- CH₂CHCHCH₂ on Si-terminated C54-TiSi₂(111): optB88-vdW//rev-vdW-DF2 (remark: the same calculation in rev-vdW-DF2 missed its lab check on binding energies) harmonic ΔG_ads at 200 °C, 10 Pa 0.16 eV, harmonic ΔG_ads at 300 °C, 10 Pa 0.43 eV, harmonic ΔG_ads at 400 °C, 10 Pa 0.71 eV
- I2 adsorbed on the (101̄2) facet of TaSi₂ with Si as the terminating layer: optB88-vdW//rev-vdW-DF2 (remark: the same calculation in rev-vdW-DF2 missed its lab check on binding energies) harmonic ΔG_ads at 200 °C, 10 Pa 0.38 eV, harmonic ΔG_ads at 300 °C, 10 Pa 0.60 eV, harmonic ΔG_ads at 400 °C, 10 Pa 0.83 eV
- CH₃CH₂CHCH₂ adsorbate on Rh(111): r²SCAN+rVV10//rev-vdW-DF2 (remark: the same calculation in rev-vdW-DF2 missed its lab check on binding energies; the slab's lower magnetic state isn't used) harmonic ΔG_ads at 200 °C, 10 Pa -0.44 eV, harmonic ΔG_ads at 300 °C, 10 Pa -0.17 eV, harmonic ΔG_ads at 400 °C, 10 Pa 0.09 eV
- Al(CH₃)F₂ adsorbate on Mo(111): RPBE//rev-vdW-DF2 (remark: the same calculation in rev-vdW-DF2 missed its lab check on binding energies) harmonic ΔG_ads at 200 °C, 10 Pa -0.76 eV, harmonic ΔG_ads at 300 °C, 10 Pa -0.48 eV, harmonic ΔG_ads at 400 °C, 10 Pa -0.20 eV
- HF adsorbate on Ru(0001): optB88-vdW//rev-vdW-DF2 (remark: the same calculation in rev-vdW-DF2 missed its lab check on binding energies) harmonic ΔG_ads at 200 °C, 10 Pa 0.70 eV, harmonic ΔG_ads at 300 °C, 10 Pa 0.89 eV, harmonic ΔG_ads at 400 °C, 10 Pa 1.08 eV
- surface-bound CH₂CCH₂ on IrSi (011) in the b < a < c axis setting, Si-terminated: RPBE//rev-vdW-DF2 (remark: the same calculation in rev-vdW-DF2 missed its lab check on binding energies) harmonic ΔG_ads at 200 °C, 10 Pa 0.49 eV, harmonic ΔG_ads at 300 °C, 10 Pa 0.77 eV, harmonic ΔG_ads at 400 °C, 10 Pa 1.05 eV
- TiBr₃ on Si-terminated TiSi(210) (b < c < a setting): r²SCAN+rVV10//rev-vdW-DF2 (remark: the same calculation in rev-vdW-DF2 missed its lab check on binding energies) harmonic ΔG_ads at 200 °C, 10 Pa -1.85 eV, harmonic ΔG_ads at 300 °C, 10 Pa -1.57 eV, harmonic ΔG_ads at 400 °C, 10 Pa -1.29 eV
- SiFI₃ adsorbed on the (111) facet of CoSi₂ with Si as the terminating layer: optB88-vdW//rev-vdW-DF2 (remark: the same calculation in rev-vdW-DF2 missed its lab check on binding energies) harmonic ΔG_ads at 200 °C, 10 Pa 0.56 eV, harmonic ΔG_ads at 300 °C, 10 Pa 0.83 eV, harmonic ΔG_ads at 400 °C, 10 Pa 1.10 eV
- C₂H₆ adsorbed on the (100) facet of RuAl with Al as the terminating layer: optB88-vdW//rev-vdW-DF2 (remark: the same calculation in rev-vdW-DF2 missed its lab check on binding energies) harmonic ΔG_ads at 200 °C, 10 Pa 0.68 eV, harmonic ΔG_ads at 300 °C, 10 Pa 0.86 eV, harmonic ΔG_ads at 400 °C, 10 Pa 1.03 eV
- SiCl₄ on Si-terminated HfSi(210) (b < c < a setting): optB88-vdW//rev-vdW-DF2 (remark: the same calculation in rev-vdW-DF2 missed its lab check on binding energies) harmonic ΔG_ads at 200 °C, 10 Pa 0.46 eV, harmonic ΔG_ads at 300 °C, 10 Pa 0.69 eV, harmonic ΔG_ads at 400 °C, 10 Pa 0.92 eV
- SiBr3I adsorbed on Si-terminated tetragonal WSi2(112): r²SCAN+rVV10//rev-vdW-DF2 (remark: the same calculation in rev-vdW-DF2 missed its lab check on binding energies; an adsorbate has partly split) harmonic ΔG_ads at 200 °C, 10 Pa 0.28 eV, harmonic ΔG_ads at 300 °C, 10 Pa 0.53 eV, harmonic ΔG_ads at 400 °C, 10 Pa 0.77 eV
- AlCl adsorbed on the (110) facet of Al₃Ta with Al as the terminating layer: rev-vdW-DF2 (remark: this method missed its lab check on binding energies; some starts fell apart, so it may be short-lived) harmonic ΔG_ads at 200 °C, 10 Pa -0.30 eV, harmonic ΔG_ads at 300 °C, 10 Pa -0.07 eV, harmonic ΔG_ads at 400 °C, 10 Pa 0.17 eV
- SiH₃Cl bound to the silicon-terminated (101̄1) face of hexagonal-phase MoSi₂: r²SCAN+rVV10//rev-vdW-DF2 (remark: the same calculation in rev-vdW-DF2 missed its lab check on binding energies) harmonic ΔG_ads at 200 °C, 10 Pa 0.74 eV, harmonic ΔG_ads at 300 °C, 10 Pa 0.94 eV, harmonic ΔG_ads at 400 °C, 10 Pa 1.15 eV
- NO adsorbed at the Ru/Si-terminated (110) face of CsCl-type RuSi: optB88-vdW//rev-vdW-DF2 (remark: the same calculation in rev-vdW-DF2 missed its lab check on binding energies) harmonic ΔG_ads at 200 °C, 10 Pa -0.77 eV, harmonic ΔG_ads at 300 °C, 10 Pa -0.53 eV, harmonic ΔG_ads at 400 °C, 10 Pa -0.30 eV
- CH3CCH adsorbed on Al/Ir-terminated IrAl(110): RPBE//rev-vdW-DF2 (remark: the same calculation in rev-vdW-DF2 missed its lab check on binding energies) harmonic ΔG_ads at 200 °C, 10 Pa -0.47 eV, harmonic ΔG_ads at 300 °C, 10 Pa -0.20 eV, harmonic ΔG_ads at 400 °C, 10 Pa 0.07 eV
- SiCl₃N(CH₃)₂ adsorbed on Ni-terminated δ-Ni₂Si(100) (axes b < a < c): rev-vdW-DF2 (remark: this method missed its lab check on binding energies) harmonic ΔG_ads at 200 °C, 10 Pa 0.04 eV, harmonic ΔG_ads at 300 °C, 10 Pa 0.34 eV, harmonic ΔG_ads at 400 °C, 10 Pa 0.63 eV
- C₂H₂ adsorbate on Ir(111): r²SCAN+rVV10//rev-vdW-DF2 (remark: the same calculation in rev-vdW-DF2 missed its lab check on binding energies) harmonic ΔG_ads at 200 °C, 10 Pa -2.10 eV, harmonic ΔG_ads at 300 °C, 10 Pa -1.84 eV, harmonic ΔG_ads at 400 °C, 10 Pa -1.58 eV
- CH3NHCCH adsorbed on Al/Co-terminated CoAl(110): rev-vdW-DF2 (remark: this method missed its lab check on binding energies) harmonic ΔG_ads at 200 °C, 10 Pa -1.93 eV, harmonic ΔG_ads at 300 °C, 10 Pa -1.65 eV, harmonic ΔG_ads at 400 °C, 10 Pa -1.37 eV
- cyclo-CH(SiH₃)CHCHCHCH adsorbed on the Ni/Si-terminated NiSi(111) surface: r²SCAN+rVV10//rev-vdW-DF2 (remark: the same calculation in rev-vdW-DF2 missed its lab check on binding energies) harmonic ΔG_ads at 200 °C, 10 Pa -0.62 eV, harmonic ΔG_ads at 300 °C, 10 Pa -0.32 eV, harmonic ΔG_ads at 400 °C, 10 Pa -0.01 eV
- AlHF₂(ads) on RhAl(110) with Al/Rh termination: optB88-vdW//rev-vdW-DF2 (remark: the same calculation in rev-vdW-DF2 missed its lab check on binding energies) harmonic ΔG_ads at 200 °C, 10 Pa -1.28 eV, harmonic ΔG_ads at 300 °C, 10 Pa -1.03 eV, harmonic ΔG_ads at 400 °C, 10 Pa -0.77 eV
- C2H6 adsorbed on Si-terminated NiSi2(111): rev-vdW-DF2 (remark: this method missed its lab check on binding energies) harmonic ΔG_ads at 200 °C, 10 Pa 0.75 eV, harmonic ΔG_ads at 300 °C, 10 Pa 0.93 eV, harmonic ΔG_ads at 400 °C, 10 Pa 1.11 eV
- CpH adsorbed on Si-terminated ZrSi2(021) (axes c < a < b): rev-vdW-DF2 (remark: this method missed its lab check on binding energies) harmonic ΔG_ads at 200 °C, 10 Pa -0.11 eV, harmonic ΔG_ads at 300 °C, 10 Pa 0.17 eV, harmonic ΔG_ads at 400 °C, 10 Pa 0.45 eV
- CH3 adsorbed on N-terminated ε-TaN(10-11): r²SCAN+rVV10//rev-vdW-DF2 (remark: the same calculation in rev-vdW-DF2 missed its lab check on binding energies) harmonic ΔG_ads at 200 °C, 10 Pa -1.55 eV, harmonic ΔG_ads at 300 °C, 10 Pa -1.32 eV, harmonic ΔG_ads at 400 °C, 10 Pa -1.10 eV
- Al(C₂H₅)I₂(ads) on Al₃Sc(111) with Al/Sc termination: optB88-vdW//rev-vdW-DF2 (remark: the same calculation in rev-vdW-DF2 missed its lab check on binding energies; some starts fell apart, so it may be short-lived) harmonic ΔG_ads at 200 °C, 10 Pa -0.99 eV, harmonic ΔG_ads at 300 °C, 10 Pa -0.71 eV, harmonic ΔG_ads at 400 °C, 10 Pa -0.43 eV
- TiI₄(ads) on TiN(100) with N/Ti termination: optB88-vdW//rev-vdW-DF2 (remark: the same calculation in rev-vdW-DF2 missed its lab check on binding energies; an adsorbed state has a lower form, perhaps behind a barrier) harmonic ΔG_ads at 200 °C, 10 Pa -0.83 eV, harmonic ΔG_ads at 300 °C, 10 Pa -0.56 eV, harmonic ΔG_ads at 400 °C, 10 Pa -0.30 eV
- SiBr3N(CH3)2 adsorbed on Si-terminated Mo5Si3(110): rev-vdW-DF2 (remark: this method missed its lab check on binding energies) harmonic ΔG_ads at 200 °C, 10 Pa 0.76 eV, harmonic ΔG_ads at 300 °C, 10 Pa 1.04 eV, harmonic ΔG_ads at 400 °C, 10 Pa 1.32 eV
- Al(N(CH₃)₂)2(acac)(ads) on NiAl(110) (Al/Ni termination), acac: acetylacetonate: rev-vdW-DF2 (remark: this method missed its lab check on binding energies) harmonic ΔG_ads at 200 °C, 10 Pa -0.41 eV, harmonic ΔG_ads at 300 °C, 10 Pa -0.08 eV, harmonic ΔG_ads at 400 °C, 10 Pa 0.25 eV
- SiHCl₃ adsorbate on Cu(111): rev-vdW-DF2 (remark: this method missed its lab check on binding energies) harmonic ΔG_ads at 200 °C, 10 Pa 0.82 eV, harmonic ΔG_ads at 300 °C, 10 Pa 1.05 eV, harmonic ΔG_ads at 400 °C, 10 Pa 1.28 eV
- Al(C₂H₅)Cl₂ adsorbed on the (110) facet of Al₃Ti with Al as the terminating layer: optB88-vdW//rev-vdW-DF2 (remark: the same calculation in rev-vdW-DF2 missed its lab check on binding energies) harmonic ΔG_ads at 200 °C, 10 Pa -0.48 eV, harmonic ΔG_ads at 300 °C, 10 Pa -0.20 eV, harmonic ΔG_ads at 400 °C, 10 Pa 0.07 eV